Simulation summary

Formula; Symmetry; Case; Theory; Remark; Result; experiment
ZrSe2; I41/amd, tetragonal; -; GFN1-xTB (tight binding); -; volume 25.9 Å³ per atom; -
B2NP; P-6m2, hexagonal; -; MACE-MPA-0+D3(BJ) (machine-learned potential); -; volume 11.6 Å³ per atom; -
AlB3N4; Pmm2, orthorhombic; at 1 GPa; GFN1-xTB (tight binding); -; theoretical band gap 0.87 eV; -
TiSnS4; P-3m1, trigonal; +2.4% biaxial strain in the (0001) plane; DFT-LDA; -; volume 20.2 Å³ per atom; -
K4ZnPAs; R3m, rhombohedral; -; DFT (PBE); doubtful; static dielectric constant 8.9; -
Fe7Pt8Co; Cmmm, orthorhombic; -; AM05; -; "density of states within about 0.4 eV of the Fermi level 0.828 states/eV per atom; spin polarisation near the Fermi level -39.37 %; largest spin moment on one atom 2.922 μB"; -
BaTe3; P-421m, tetragonal; -1.2% uniaxial strain along [100]; DFT (PBEsol); -; volume 33.2 Å³ per atom; -
InB3N4; R3m, rhombohedral; at 3 GPa; MACE-MPA-0 (machine-learned potential); -; volume 8.0 Å³ per atom; -
Ga4P2AsSb; P1; on the lattice of In4P2AsSb; GFN1-xTB (tight binding); without LO-TO splitting; highest zone-center phonon frequency 241 cm⁻¹; -
InAl5Sb6; P31m, trigonal; +1.2% biaxial strain in the (10-10) plane; AM05; -; volume 31.0 Å³ per atom; -
Sc2GaAlO6; P-6m2, hexagonal; -; DFT (PBEsol); -; volume 10.6 Å³ per atom; -
TiCoAgAl; P4mm, tetragonal; -; LAK; doubtful: it includes the strain energy of another functional's geometry; formation energy -0.12 eV per atom; -
cubic CaVO3; -; at 6 GPa; DFT (PBE); -; "density of states within about 0.2 eV of the Fermi level 0.309 states/eV per atom; spin polarisation near the Fermi level 14.27 %"; -
BaHg2Si2Se7; Pc, monoclinic; -; DFT-LDA; doubtful: it includes the strain energy of another functional's geometry; formation energy -0.55 eV per atom; -
K2NiZrO4; F-43m, cubic; -; DFT (PBE); -; "density 2.781 g/cm³; mean distance to the nearest neighbour 2.347 Å; lattice constant a 8.869 Å; mean distance from the Ni site to its 4 nearest neighbours 1.895 Å"; -
In2Ga6Te3Se5; P3m1; at 2 GPa; vdW-DF-cx; -; hole mass (harmonic mean over directions) 0.096 m_e; -
GaAlSb2; Ima2, orthorhombic; -; DFT-LDA; -; "density 4.989 g/cm³; mean distance to the nearest neighbour 2.633 Å; lattice constant a 8.620 Å; lattice constant b 8.621 Å; lattice constant c 12.19 Å"; -
CrSe2; P-3m1; +1% uniaxial strain along [11-20]; rVV10; -; mean transverse strain -0.308 %; -
LiIn; Pm-3m, cubic; -; PBE+SOC; doubtful; density of states within about 0.2 eV of the Fermi level 0.314 states/eV per atom; -
LiCuCl2; R-3m, rhombohedral; -; DFT (PBE); -; hole mass (harmonic mean over directions) 2.035 m_e; -
InGa3Al2N6; P3m1; +1% biaxial strain in the (11-20) plane; PET-MAD-S 1.6 (machine-learned potential); -; volume 11.9 Å³ per atom; -
Hf4Zr3Mn; Pmm2, orthorhombic; +3.38% shear strain between [001] and [010]; DFT (PBE); -; "density of states within about 0.2 eV of the Fermi level 0.999 states/eV per atom; spin polarisation near the Fermi level 9.07 %; largest spin moment on one atom 3.260 μB; energy relative to the unstrained cell 2.412 meV/atom; shear stress 1.004 GPa"; -
TiW2; Cmmm, orthorhombic; +1.5% biaxial strain in the (001) plane, other dimensions held; revPBE; -; "density of states within about 0.2 eV of the Fermi level 1.028 states/eV per atom; energy relative to the unstrained cell 11.27 meV/atom; mean in-plane stress, positive in tension 7.013 GPa"; -
SnGe3Si2N8; Pm, monoclinic; -; r2SCAN meta-GGA; doubtful; hole mass (harmonic mean over directions) 2.488 m_e; -
MoRu; P-6m2, hexagonal; -; vdW-DF-cx; -; theoretical band gap 0.00 eV; Mo0.5Ru0.5 (alloy): band gap = 0 eV (a metal, no gap)
Zr2GeO6; P-3m1, trigonal; -; SevenNet-l3i5+D3(BJ) (machine-learned potential); -; "elastic constant C44 141.2 GPa; Poisson's ratio (Hill average) 0.374; longitudinal speed of sound in a polycrystal 7.306 km/s; transverse speed of sound in a polycrystal 3.273 km/s; elastic Debye temperature 500.5 K"; -
TiTaNbCo9; P4mm, tetragonal; -1% biaxial strain in the (001) plane; DFT (PBE); -; strain normal to the (001) plane 0.978 %; -
SrLaZnNbO6; F-43m, cubic; -; DFT (PBEsol); -; volume 12.7 Å³ per atom; -
Ge3Si; R3m; -1% biaxial strain in the (10-10) plane; GFN1-xTB (tight binding); -; "energy relative to the unstrained cell 2.065 meV/atom; mean in-plane stress, positive in tension -1.407 GPa"; -
WMo2VS8; Imm2; -3.6% biaxial strain in the (010) plane, other dimensions held; DFT-LDA; -; "density of states within about 0.4 eV of the Fermi level 0.286 states/eV per atom; energy relative to the unstrained cell 43.57 meV/atom; mean in-plane stress, positive in tension -12.61 GPa"; -
DyMn4Cu3O12; Im-3; -; PBE+U; -; lattice constant a 7.415 Å; -
Ba2TiSnO6; P4/mmm, tetragonal; -; HSE06 hybrid DFT; -; theoretical smallest direct gap 4.426 eV; -